| Formula | Symmetry | measured | Functional | Elastic shear modulus [GPa] | Modulus of elasticity [GPa] |
|---|---|---|---|---|---|
| tetragonal As4 Ga2 Mg1 Si1 | I-42m, tetragonal | - | r2SCAN | 39 | 99 |
| hexagonal silicon carbide | P63, hexagonal | SiC (phase not stated): shear modulus = 169 GPa (296 K, listed among synthetic fibers); SiC (α, P63mc): Young's modulus = 450 GPa (pressureless-sintered dense commercial ceramic) | r2SCAN | 169 | 402 |
| Hf2TiN3 | I4/mmm | - | r2SCAN | 170 | 422 |
| La2AlI3 | P-3m1 | - | PBEsol | 10 | 24 |
| rhombohedral B2 Mn1 O6 Zr1 | R-3, rhombohedral | - | r2SCAN+U | 67 | 174 |
| orthorhombic Cl2 Mo2 O5 | Cmc21, orthorhombic | - | r2SCAN | 12 | 28 |
| SiAsTe3 | R3m | - | r2SCAN | 12 | 31 |
| tetragonal Ag2 Bi1 Ga1 O12 Te2 Zn2 | I41/acd, tetragonal | - | r2SCAN | 45 | 121 |
| orthorhombic Dy1 Hf3 Ir2 | Pmc21, orthorhombic | - | r2SCAN | 42 | 115 |
| tetragonal Cr1 O6 Ru1 Sn1 | P42nm, tetragonal | - | r2SCAN+U | 96 | 251 |
| hexagonal O9 Rb2 Si4 | P63/m, hexagonal | O9 Rb2 Si4 (amorphous): shear modulus = 18.2 GPa | r2SCAN | 71 | 173 |
| ZrNbGe | I4/mmm | - | PBEsol | 63 | 168 |
| orthorhombic Ca2 Ni1 | Pnma, orthorhombic | - | r2SCAN | 14 | 35 |
| cubic ordered Hf0.5Zr0.5Ru | Fm-3m, cubic | - | r2SCAN | 101 | 259 |
| BaBi3 | Pm-3m | - | r2SCAN+rVV10 | 18 | 48 |
| Bi2Sb2Te3 | R-3m | - | r2SCAN+D4 | 20 | 50 |